Compound, Symmetry, Theory, Result
Rb2K2RuO4, C2/m, r²SCAN, density 3.81 g/cm³; cohesive energy 3.69 eV/atom
PbNb(BF4)F6, P1, r2SCAN+rVV10, density 4.48 g/cm³; energy above competing phases 32 meV/atom; cohesive energy 5.05 eV/atom
MgVO2, P-3m1, r2SCAN+rVV10, magnetic moment 0.00 μB/atom
Cd2P3I, C2/c, r²SCAN, formation energy -0.33 eV/atom